Computed values

At the ωB97X-D3(BJ) level, gaseous TeH(SH)⁻ (doublet, anion of: hydrido(sulfanyl)tellurium) shows a center–ligand internuclear distance R(Te–H) of 1.652 Å, an internuclear separation R(Te–S) of 2.932 Å and a bond angle ∠(H–Te–S) of 87 degrees. According to PBE0-D3(BJ), gaseous TeH(NMe2) has a d(Te-H), centre to ligand of 1.679 Å, a d(Te-N), centre to ligand of 2.016 Å, an IAO partial charge of the central Te atom of 0.32 e and a Bader charge of the central Te atom of 0.66 e.